r2SCAN + spin-orbit coupling gives intermetallic V4Ru3Rh (#123) a MCA constant of 0.26 MJ/m³ and a MAE of 0.044 meV per magnetic atom.

r2SCAN meta-GGA predicts that intermetallic La2YMg2 (#65) has an ε2^inter(3 eV) of 8.1 and an ε2^inter(5 eV) of 3.4.